Computed values

According to transition-state theory on r2SCAN+rVV10, the reaction RuCpEt(CO)2 → Ru(C5H5)Et(CO)* + CO (RuCpEt(CO)2 = dicarbonyl(cyclopentadienyl)(ethyl)ruthenium) on amorphous WO$_{3}$ slab with a surface OH density of 4.1 per nm², modeling the native oxide on tungsten (1.46 nm² slab cell, gas phase at 10 Pa) (remark: this method missed its lab check on sticking probabilities; may be too low, as electrons probably enter the slab's coarsely sampled conduction band; one patch of a glass that a learned potential made; with estimated vibrations) has a log10 of the net rate per site in s⁻¹ at 150 °C, ignoring competing reactions of -15.1, a log10 of the net rate per site in s⁻¹ at 250 °C, ignoring competing reactions of -12.4, a log10 of the net rate per site in s⁻¹ at 350 °C, ignoring competing reactions of -10.6 and a log10 of the net rate per site in s⁻¹ at 450 °C, ignoring competing reactions of -9.2. At the r2SCAN+rVV10 level, (0001)-oriented wurtzite AlN between short-circuited oxygen-terminated RuO$_{2}$(101) electrodes (8 cation planes thick, rutile RuO2 strained to fit the film, single domain, planes counted from the interface that the polarization points away from) (remark: not checked against measurements; an electrode reconstructed; an interface reacted) shows a PDOS of cation plane 1 at the Fermi level of 0.0097 per eV per cation, a PDOS of cation plane 2 at the Fermi level of 0.00086 per eV per cation, a PDOS of cation plane 3 at the Fermi level of 0.00010 per eV per cation, a PDOS of cation plane 4 at the Fermi level of 1.8e-05 per eV per cation, a PDOS of cation plane 5 at the Fermi level of 3.8e-05 per eV per cation and a PDOS of cation plane 6 at the Fermi level of 0.00025 per eV per cation. At the B2GP-PLYP-D3(BJ)//ωB97X-D3(BJ) level, the process TaHF(g) + e⁻ → TaH(g) + F⁺(g) + 2e⁻ (remark: not checked against measurements; includes a large, rough spin-orbit shift; a ground state's spin is unsure) shows a thermochemical threshold at 0 K of 23.71 eV. At the r2SCAN+rVV10 level, perovskite SrTiO3 with 3 Ba for Sr in 4 formula units (lowest arrangement found, (110) film at 0% biaxial strain, space group Pm) (remark: not checked against measurements; for one orientation of the dopants) shows a strain energy relative to the unstrained cell of -0.2 meV per formula unit and an avg. in-plane stress (tensile +, compressive −) of 0.2 GPa. At the r2SCAN+rVV10//rev-vdW-DF2 level, an adlayer of atomic Sc on Sc/Si-terminated ScSi(010) (axes c < a < b) (1.16 nm² cell) (remark: not checked against measurements; may include the slab's own magnetism) shows an E$_{f}$ per adsorbate at 6.9 nm⁻² (average, referenced to bulk Sc) of 0.19 eV. At the HISS level, a carbon divacancy (V$_\text{C}$–V$_\text{C}$) in 4H-SiC (first defect on the hexagonal (h) and second on the cubic (k) C site, net magnetic moment 0 μB when the charge is +2 and 1 μB when it is +1) (remark: from an extrapolated curve; such barriers missed their lab check, and real ones can be far lower) shows a classical activation energy for electron capture at charge +2, from the CC diagram of 0.96 eV. According to DFT (PBEsol), substitutional zinc (Zn$_\text{Co}$) in face-centered cubic Co (remark: the same calculation in RPBE missed its lab check) has a defect relaxation volume of 1.9 Å3, a slope of the defect formation energy versus biaxial strain in the (111) plane (tensile positive) of -41 meV/% and a formation energy change per unit tensile strain under [100] uniaxial stress of -8 meV/%. According to DFT (r2SCAN), wurtzite Al$_{0.75}$Sc$_{0.25}$N alloyed with Zn and Zr at 2.08% and 2.08% of the cation sites, respectively (zero stress, single Al$_{34}$Sc$_{12}$ZrZnN$_{48}$ SQS, monodomain state) (remark: the same calculation in r2SCAN+rVV10 missed its lab check) has a piezoelectric charge coefficient (d33) of 14.1 pm/V, a piezoelectric charge coefficient (d31) of -5.3 pm/V, a piezoelectric charge coefficient (d15) of -2.7 pm/V and a d$_{33,f}$ with in-plane substrate clamping, along c of 8.67 pm/V. At the ωB97M-V//ωB97X-D3(BJ) level, CO elimination from gaseous Ir(SiH$_{3}$)(CO)$_{3}$⁺ yielding Ir(SiH$_{3}$)(CO)$_{2}$⁺ (remark: not checked against measurements) shows a fragmentation energy at 0 K of 1.29 eV. According to optB88-vdW//rev-vdW-DF2, monoclinic Ti$_{7}$P$_{4}$ in C2/m, no. 12 (remark: not checked against measurements) has an enthalpy of formation at 298 K from solid Ti and black phosphorus (harmonic approximation) of -1.141 eV/atom. According to r2SCAN+rVV10, the reaction CHO2* → CHO* + O* at a full inhibitor layer of HCOOH (bound by HCOOH → CHO2* + ½ H2; 5.6 per nm²) on clean TiN(100) (slab cell with a surface area of 1.78 nm²) has a d$_{TS}$(C–O) of the bond cleaved in the reaction of 1.94 Å and a lower limit on the imaginary-mode wavenumber at the TS of 290 cm^-1. According to r2SCAN on r2SCAN+rVV10 geometries, a C atom (in C4H13AlN; bonded to 3 H and C) of reacted AlH3(NEtMe2) (split into C4H13AlN (on Cu) and H (on Cu)) on bare (111)-oriented copper surface (surface coverage 1.14 nm⁻²) (remark: other products may be lower) has an initial-state Bader charge of C (no core hole) of 0.01 e. At the PBE0-D3(BJ)/SMD//B3LYP-D4 level, aq. H$_{2}$O$_{2}$ oxidation of GaCl$_{2}$(H$_{2}$O)-SbH$_{2}$ (Ga-Sb bond, GaSb cluster model) (explicit solvation by 3 extra waters, 1 molar etchant, oxidation in more than one elementary step) (remark: this method missed its lab check; the change with temperature is unreliable; B3LYP-D4 and ωB97M-V disagree, so the saddle may be misplaced; the metal has fewer neighbors than in many solids, so may react far more easily than its film; the metal may hold too few waters; ωB97M-V's barriers on metals are below measured ones) shows a log10 of the per-bond transition state theory rate in s⁻¹ at 80 °C in 1 M etchant of -0.7. According to DFT (PBEsol), polar orthorhombic (Pca21) Hf$_{0.5}$Zr$_{0.5}$O$_{2}$ with Si on 6.25% of the cation sites (0 GPa, Hf$_{15}$Zr$_{15}$Si$_{2}$O$_{64}$ quasirandom supercell, single configuration) (remark: not checked against measurements; uncertain, as one strain is very soft) has a Hill-averaged bulk modulus of 179 GPa and a G$_{H}$ of 72 GPa. At the scalar-relativistic Hartree-Fock level, the H + Zr system (two neutral atoms in free space) (CM-frame energies, classical scattering off the repulsive wall of the lowest electronic state found) (remark: not checked against measurements) shows a momentum-transfer cross section at 100 eV of 1.12 Å², a momentum-transfer cross section at 300 eV of 0.504 Å², a momentum-transfer cross section at 1000 eV of 0.165 Å² and a momentum-transfer cross section at 3000 eV of 0.0519 Å². According to r2SCAN-D4//ωB97X-D3(BJ), the gas-phase ion-pair formation e⁻ + AlCl3(thf) → AlCl3⁻ + THF⁺ + e⁻ (thf: tetrahydrofuran) (remark: not checked against measurements) has a thermochemical threshold at 0 K of 9.04 eV. According to RPBE//rev-vdW-DF2, O(ads) on MoSi$_{2}$(112) (tetragonal, Si termination, Si precoverage 16.9 nm⁻²) (lateral cell area: 1.24 nm²) (remark: the same calculation in rev-vdW-DF2 missed its lab check on clean surfaces; the surface itself rearranges; the layer rearranges into a lower form than its reference) has a formation energy ΔE$_{f}$ with respect to gaseous H$_{2}$O and H$_{2}$ of -1.32 eV and a weakening of adsorption relative to the clean surface (positive if weaker) of -0.85 eV. At the DFT (r2SCAN) level, an O atom (bonded to 2 In, 1 Ga and 1 Zn; 3.98 Å from the defect) at interstitial H (charge -1; as a hydroxyl; nearest metals In at 2.5 Å, Zn at 2.6 Å, Ga at 2.6 Å, In at 2.6 Å and In at 3.0 Å) in amorphous In-Ga-Zn oxide (In:Ga:Zn = 2:1:1) (remark: not checked against measurements; a learned potential made the glass; it may ionize in a larger cell; metals trap two of the electrons, and in HSE06 such forms are almost never as stable as charge +1; includes a lasting rearrangement of the glass; without the cell's charged background, about 0.2 eV higher per unit of positive charge; with the core hole its sign may differ) shows an initial-state O 1s core-level binding energy shift relative to the O average in the defect-free film of -0.03 eV and an initial-state O 1s core-level shift (CLS) from the same atom's binding energy in the pristine structure of -0.09 eV. At the DFT (PBEsol) level, hexagonal La$_{3}$TiSb$_{5}$ in P6$_{3}$/mcm, no. 193 (at the r2SCAN equilibrium geometry) (remark: without dispersion, so weakly bound layers or chains may lie too far apart) shows a ρλ along the a axis at constant λ of 59.1 ×10⁻¹⁶ Ω m², a product of bulk resistivity and electron mean free path for current along c, with constant mean free path of 18.7 ×10⁻¹⁶ Ω m² and a ratio λ/⟨σ⟩ of mean free path to direction-averaged conductivity (constant λ) of 34.3 ×10⁻¹⁶ Ω m². According to PBEsol on rescaled r2SCAN geometries, a free-standing 0.42 nm thick (110) film of TiAl in P4/mmm (indices of the four-atom cell, 3 atomic layers, both faces Al-terminated, 300 K, current along [001]) (remark: not checked against measurements) has a ballistic conductance divided by width (G$_{b}$/W) of 3.63 G₀/nm, a ballistic conductance per unit cross-sectional area of 0.670 ×10¹⁵ S/m², a bulk-normalized ballistic conductance per area of 0.903 and a conductivity relative to bulk at the same constant relaxation time of 0.848. According to HSE06 (partly with r2SCAN force constants) + T-matrix and Boltzmann transport, Mn on Al's site in wurtzite AlN in P63mc (neutral, 4 unpaired electrons, 1e20 defects/cm³, 300 K, relaxation-time approximation) (remark: the same calculation in r2SCAN missed its lab check; leaves out scattering by the defect's spin or reorientation) has a cut-off frequency below which phonon modes account for 50% of the lattice heat conduction of 3.4 THz and a phonon MFP Λ at κ$_{cum}$/κ$_{L}$ = 50% of 270 nm. According to LAK + Landauer transport, the bcc Mo(110) / Pnma Rh2Si(010) junction (listed from the bottom up, matched at 6:1 surface cells, strained by up to 2.4%, each crystal's close-packed rows turned from the last one's by 5°) (remark: the same calculation in r2SCAN missed its lab check on sharp joins of pure metals; an idealized interface) has an areal resistance of 2.75 fΩ m², a 1 − T̄ for electrons incident from the lower Mo (T̄ = mean transmission probability) of 79.2 %, a mean electron reflection probability for incidence from the upper Rh$_{2}$Si of 51.0 % and an area-normalised Landauer conductance, G/A of 0.2363 ×10¹⁵ S/m². According to RPBE + defect scattering theory, the nitrogen interstitial (N$_\text{i}$) in hexagonal Al$_{3}$Y in P6$_{3}$/mmc, no. 194 (remark: not checked against measurements) has a Δρ$_{0}$,avg/c in the dilute limit of 42.5 μΩ cm per at.%. At the B2GP-PLYP-D3(BJ)//ωB97X-D3(BJ) level, the gas-phase dissociative ionization e⁻ + MoCp(CO)(NO) → Mo(CO)(NO)⁺ + Cp + 2 e⁻ (remark: not checked against measurements; the double hybrid and the other functionals disagree) shows a thermochemical threshold at 0 K of 12.82 eV. According to r2SCAN+rVV10, an isolated Ir adatom on Mo(110) with a 0.5 ML (2×1) overlayer of O occupying threefold hollow sites (remark: this method missed its lab check on barriers; the adatom is metastable, as it's lower once it enters or rearranges the surface) has a lowest hopping diffusion barrier of 1.077 eV and a hopping diffusion barrier along the second easiest direction of 1.673 eV. At the scalar-relativistic r2SCAN level, the Sn + Ir system (two neutral atoms in free space) (lowest state found, E$_{int}$/V$_{nn}$, with V$_{nn}$ the nuclear repulsion energy) (remark: not checked against measurements) shows a V(r)/[Z₁Z₂e²/(4πε₀r)] at a separation of 0.4 Å of 0.0606, a V(r)/[Z₁Z₂e²/(4πε₀r)] at a separation of 0.45 Å of 0.0473, a V(r)/[Z₁Z₂e²/(4πε₀r)] at a separation of 0.5 Å of 0.0377, a V(r)/[Z₁Z₂e²/(4πε₀r)] at a separation of 0.6 Å of 0.0250, a V(r)/[Z₁Z₂e²/(4πε₀r)] at a separation of 0.7 Å of 0.0167 and a V(r)/[Z₁Z₂e²/(4πε₀r)] at a separation of 0.8 Å of 0.0113. At the RPBE on r2SCAN+rVV10 geometries level, a single Ti atom on free-standing graphene with an N-doped divacancy (4 rim C atoms replaced by N) (remark: not checked against measurements; leaving the opening costs more) shows an out-of-plane migration barrier through the layer from the landing site of 0.57 eV. According to HSE06 on r2SCAN+rVV10 geometries, indium-doped wurtzite AlN (8.33% of cation sites) (zero external stress, single Al$_{44}$In$_{4}$N$_{48}$ SQS cell, lowest-lying free (unconstrained) switching path found, 48-f.u. cell) (remark: not checked against measurements) has a ferroelectric switching energy barrier of 88.9 meV per formula unit. At the r2SCAN + T-matrix and Boltzmann transport level, the iron interstitial (Fe$_\text{i}$) in Si-I (q = +1, S = 3/2, without phonon–carrier scattering, n$_{def}$ = 1×10²⁰ cm⁻³) (remark: this method missed its lab check on dopants that give free carriers; leaves out scattering by the defect's spin or reorientation; rough, as its electronic state depends on the k-points) shows a lattice contribution to the thermal conductivity at 200 K of 127 W m⁻¹ K⁻¹, a lattice contribution to the thermal conductivity at 400 K of 66.3 W m⁻¹ K⁻¹ and a lattice contribution to the thermal conductivity at 600 K of 46.2 W m⁻¹ K⁻¹. According to B2GP-PLYP-D3(BJ)//ωB97X-D3(BJ), Cl⁻ production by DEA to gas-phase AgCl(C$_{2}$H$_{4}$) with Ag(C$_{2}$H$_{4}$) as the neutral fragment (remark: not checked against measurements) has a thermochemical threshold at 0 K of 0.65 eV. According to r2SCAN on HSE06 geometries, N on C's site in C in Fd-3m (charge 0, spin 1/2, about C3v symmetry, nucleus: N with 3 C at 1.47 Å, part of the defect, 2.04 Å from the atom with the most spin) (remark: in a test radical the isotropic part was over 25% off the all-electron value) has an isotropic part of the nitrogen-14 hyperfine tensor of 81.7 MHz and a ¹⁴N anisotropic hyperfine constant b (A∥ = a + 2b) of 10.4 MHz. At the HSE06 on r2SCAN geometries level, an O atom (bonded to 1 In, 1 Ga and 1 Zn; 3.31 Å from the defect) at an O vacancy holding one H (charge -1; as H on metal; the missing O was bonded to 2 In, 1 Ga and 1 Zn; nearest metals In at 1.3 Å, In at 2.1 Å, Ga at 2.3 Å, Zn at 2.7 Å and Ga at 3.4 Å) in amorphous InGaZnO4 (cooled at 3 K/ps) (remark: such values missed their lab check; a learned potential made the glass; metals trap two of the electrons, and in HSE06 such forms are almost never as stable as charge +1) shows a nuclear quadrupole coupling constant C_Q of ¹⁷O of 4.42 MHz.